At the r2SCAN on HSE06 geometries level, C on N's site next to interstitial H in h-BN (P63/mmc) (at the measured lattice, charge -1, spin 1/2, about C3v symmetry) (remark: this charge is never the stable one) shows a net spin on all the B atoms of 0.66 electrons, a net spin on all the C atoms of 0.07 electrons, a net spin on all the H atoms of 0.19 electrons and a net spin on all the N atoms of 0.08 electrons.
At the PBEsol ΔSCF on r2SCAN geometries level, a nearest-neighbor F$_{O}$–Si$_{Zr}$ pair in monoclinic ZrO$_2$ (P2$_1$/c) (charge -1, on the O site with 4 Zr at 2.15 to 2.27 Å, atom: Zr with 6 O at 2.01 to 2.22 Å and 1 F at 2.21 Å, 2.2 Å from the defect) (remark: such values missed their lab check, which had only other elements; less sure, as charge may have moved towards the hole) shows a core-level Zr 3d binding-energy shift (relative to the perfect crystal) of -0.45 eV.
At the RPBE//rev-vdW-DF2 level, SiH$_3$N(CH$_3$)$_2$ adsorbed on Ni-precovered (15.6 nm⁻²) Si-terminated NiSi$_2$(111) (slab area 1.15 × 10⁻¹⁴ cm² per cell) (remark: the same calculation in rev-vdW-DF2 missed its lab check on clean surfaces) shows an adsorption energy (negative if bound) of -1.07 eV.
At the DD-PBE0 on HSE06 geometries level, vanadium substituting for In in bixbyite In$_2$O$_3$ (charge 0, spin 1, on the In site with 6 O at a mean 2.19 Å, about C2 symmetry, nucleus: In with 6 O at 2.18 to 2.22 Å, 3.8 Å from the atom with the most spin, mean of 2 alike) (remark: the isotropic part lacks core polarization) shows an isotropic ¹¹⁵In hyperfine coupling a of 8.44 MHz and an axial ¹¹⁵In hyperfine coupling b (A∥ = a + 2b) of 0.47 MHz.
According to B3LYP-D4/C-PCM, the aqueous oxidation of the Ge-Ge bond of Ge(OGeH3)(GeH3)2-GeH3 (a cluster model of germanium under its native oxide) by HO2⁻ (3 further explicit waters, etchant at 1 mol/L, multistep oxidation) (remark: this method missed its lab check; ωB97M-V's barriers for Ge and SiGe are far above those from measured etch rates) has a Gibbs energy rise at 25 °C (between the two points that set ωB97M-V's barrier) of 69.1 kJ/mol.
According to DFT-PBEsol, Pca2₁ HfO$_2$ with 6.25% Lu on cation sites, compensated by vacancies on 1.56% of O sites (single-domain (001) epitaxial film at +2% in-plane biaxial strain, single Hf$_{30}$Lu$_2$O$_{63}$ SQS, 1 ∥ long axis, 3 ∥ polarization defined relative to the fluorite phase) (remark: not checked against measurements) has an elastic constant C44 of 80 GPa, an elastic constant C55 of 65 GPa and an elastic constant C66 of 99 GPa.
According to PBEsol ΔSCF on r2SCAN+rVV10 geometries, an O atom (in C4H13AlNO; bonded to H and Al; accepting an H bond from O) of the adsorbed product of the step O-AlH2(NEtMe2)* + H2O → O-AlH(OH)(NEtMe2)* + H2 (earlier: AlH3(NEtMe2) binds at O-H and loses H as H2) on hydroxylated α-Al2O3(0001), with 15.3 bridging OH per nm² (coverage 0.73 per nm²) (remark: its lab check passed, but had no case like this; the product may have lower forms) has a core-level O 1s binding energy (from the vacuum level of the adsorbate-free surface, calibrated to one measured line) of 534.93 eV and a core-level O 1s binding-energy shift (relative to the substrate's own line) of 0.59 eV.
According to ωB97X-D3(BJ), the reactant complex of the gas-phase protolysis Rh(hfac)(CO)2 + N2H4 → Rh(NH2NH)(CO)2 + Hhfac (singlet; Hhfac: hexafluoroacetylacetone (enol), hfac: hexafluoroacetylacetonate) has an entropy at 298 K and 1 bar relative to the separated reactants of -150.5 J/(mol K) and a total Hirshfeld charge on the first reactant's atoms of -0.23 e.
At the HISS level, an O vacancy near the interface of orthorhombic HfO2(100) on amorphous Al2O3 (2.8 Å into the orthorhombic HfO2 from interface 2, at a site bonded to 4 Hf) (remark: one site in one model; the same calculation in HSE06 missed its lab check) shows a transition level above valence band of orthorhombic HfO2 (0/-1) of 6.10 eV and a transition level above valence band of orthorhombic HfO2 (-1/-2) of 6.38 eV.
According to optB88-vdW//rev-vdW-DF2, the reaction CO2* → CO* + O* on Ni-terminated δ-Ni2Si(100) (axes b < a < c) precovered with 5.7 CO per nm² (1.05 nm² cell) (remark: not checked against measurements) has a reaction energy (each species adsorbed separately) of -0.70 eV.
At the B3LYP-D4/C-PCM level, the first transition state for breaking the Ti-N bond of the cluster Ti(OH)$_3$-NH$_2$ (modelling the oxidised surface of titanium nitride) with HCl in water (3 further explicit waters, etchant at 1 mol/L, its parts already together, a path on which the metal first binds the new group; at this point: Ti-Cl forms) shows a Ti-N distance (bond to the leaving group) of 2.181 Å, a Ti-Cl distance (forming bond) of 2.845 Å and an angle between the forming bond and the bond to the leaving group of 82 degrees.
At the r2SCAN+rVV10//rev-vdW-DF2 level, chlorine loss from adsorbed SiCl$_2$N(CH$_3$)$_2$ (SiCl$_2$N(CH$_3$)$_2$* → SiClN(CH$_3$)$_2$* + Cl*) on the Ni/Si-terminated NiSi(010) slab with bulk axes b < a < c (remark: not checked against measurements) shows a reaction energy (each species adsorbed separately) of -0.96 eV.
At the PW6B95-D3(BJ)//ωB97X-D3(BJ) level, the reactant complex of the gas-phase protolysis RuF5 + (CH3)3CNH2 → Ru((CH3)3CNH)F4 + HF (quartet) (remark: not checked against measurements) shows an enthalpy at 298 K relative to the separated reactants of -233.9 kJ/mol.
According to DFT-HSE06, Si-site N complexed with H in the vicinity of the Si(001)–Si$_3$N$_4$ interface (2.1 angstroms inside the silicon from interface 1) (remark: one site in one model; one charge is only metastable; includes a wider rearrangement of the stack; its depth differs with its charge; this method missed its lab check) has a transition level above valence band of Si (0/-1) of 1.60 eV and a transition level above valence band of Si (-1/-2) of 1.87 eV.
According to r2SCAN ΔSCF, a nearest-neighbor S$_{O}$–Sr$_{Hf}$ pair in m-HfO$_2$ (charge +2, on the O site with 3 Hf at 2.04 to 2.14 Å, atom: Sr with 7 O at 2.22 to 2.82 Å and 1 S at 3.00 Å, part of the defect) (remark: such values missed their lab check, which had only other elements) has a core-level Sr 3d binding-energy shift (relative to Sr on Hf's site at charge -2) of 2.50 eV, an initial-state part of the Sr 3d shift (relative to Sr on Hf's site at charge -2) of 2.46 eV and a final-state (screening) part of the Sr 3d shift (relative to Sr on Hf's site at charge -2) of 0.04 eV.
According to r2SCAN with half a core hole, a hydroxyl's O at interstitial H (charge +1) in a-In-Zn-O (cation ratio In:Zn = 1:5) (remark: such values missed their lab check; a learned potential made the glass; some sites include a lasting rearrangement of the glass) has a shift of the centroid of the O K-edge absorption (relative to the same atom without the defect, mean over 27 sites) of 1.50 eV, a shift of the centroid of the O K-edge absorption (relative to the same atom without the defect, lowest of 27 sites) of 1.13 eV, a shift of the centroid of the O K-edge absorption (relative to the same atom without the defect, highest of 27 sites) of 1.89 eV, a scatter (1σ) of the shift of the centroid of the O K-edge absorption (over 27 sites) of 0.22 eV, a shift of the centroid of the O K-edge absorption (relative to the same atom without the defect, mean over the 6 sites where it's bonded to 1 In and 2 Zn) of 1.54 eV and a shift of the centroid of the O K-edge absorption (relative to the same atom without the defect, mean over the 19 sites where it's bonded to 3 Zn) of 1.48 eV.
At the DFT-PBEsol level, Pca2₁ HfO$_2$ with 6.25% Na on cation sites, compensated by vacancies on 4.69% of O sites (zero stress, single Hf$_{30}$Na$_2$O$_{61}$ SQS, single domain, axis 1 ∥ long axis, axis 3 ∥ P (fluorite reference)) (remark: not checked against measurements) shows a piezoelectric constant e31 of 0.68 C/m², a piezoelectric constant e32 of -0.98 C/m², a piezoelectric constant e15 of 0.24 C/m² and a piezoelectric constant e24 of 0.86 C/m².
At the DFT-HSE06 level, K incorporated on the Ti sublattice in rhombohedral TiBaO3 (remark: the host's gap is unsure) shows a transition level above valence band (-1/-3) of 1.44 eV and a transition level below conduction band (-1/-3) of 2.72 eV.
At the DFT-r2SCAN level, substitution of Si by Sn at the coincidence interface formed by the Si-terminated (111) surface of CoSi$_2$ and the (0001) surface of β-Si$_3$N$_4$ (most open Si site substituted (one solute per 0.49 nm²), 4:1 commensurate cells, misorientation 0°, Si$_3$N$_4$ strains -1.2% and -1.2%) (remark: not checked against measurements; an idealized interface, with no sites tried inside the Si3N4; depends on the coverage, as the cell is narrow) shows a segregation energy from a substitutional site in bulk CoSi2 (negative if bound) of -0.12 eV.
At the DFT-r2SCAN level, a freestanding 1.07 nm thick membrane with (11$\bar{2}$0) surface orientation, made of IrAl$_3$ (P6$_3$/mmc) (5-layer slab) shows a density of states at the Fermi level of 0.209 states/(eV atom).
At the r2SCAN+rVV10 level, the NiAl(110)-supported Re_6 cluster (bare support) (remark: this method missed its lab check; reactions weren't searched for, so a lower one may exist) shows an energy of a form that breaks surface bonds, relative to the lowest intact form of 0.14 eV.
At the r2SCAN-D4/SMD//B3LYP-D4 level, the aqueous cleavage of the In-P bond of In(OH)2(H2O)-PH2 (a cluster model of InP) by acetic acid (3 further explicit waters, etchant at 1 mol/L, a path on which the metal first binds the new group) (remark: this method missed its lab check; includes the metal's uptake of water; the metal may hold too few waters) shows a Gibbs energy of the reactant complex relative to the separated reactants (25 °C) of -30.1 kJ/mol, a Gibbs energy of the first transition state relative to the separated reactants (In-O forms, 25 °C) of -17.5 kJ/mol, a Gibbs energy of the first intermediate relative to the separated reactants (with the bond whole and a new group other than water on the metal, 25 °C) of -43.5 kJ/mol, a Gibbs energy of the second transition state relative to the separated reactants (In-O forms, 25 °C) of -43.2 kJ/mol, a Gibbs energy of the second intermediate relative to the separated reactants (with the bond whole and a new group other than water on the metal, 25 °C) of -53.3 kJ/mol and a Gibbs energy of the third transition state relative to the separated reactants (H transfer, 25 °C) of 27.2 kJ/mol.
According to B3LYP-D4/C-PCM with 12 explicit outer waters, the [Sc(NO$_3$)(OH)(H$_2$O)$_4$]⁺ cation in water (pentagonal bipyramidal, singlet, ligand bound by 2 O; ligand, in any protonation state: nitrate) has a mean bond length from Sc to the ligand's O of 2.310 Å, a mean bond length from Sc to hydroxide of 2.002 Å, a mean bond length from Sc to water of 2.200 Å, a number of hydrogen bonds donated to the outer waters of 7 and a number of hydrogen bonds accepted from the outer waters of 5.
At the r2SCAN+rVV10 level, α-PbO$_2$-type TiO$_2$ with 1 Y and 1 V both substituting for Ti per 16 formula units (relaxed to zero stress, lowest-energy configuration sampled) (remark: this method missed its lab check; the rutile cell can't hold a distortion that may lower it; these methods wrongly put other TiO2 phases below rutile; the α-PbO2-type cell's phonons weren't tested) shows an energy relative to the rutile phase of -44.4 meV per formula unit.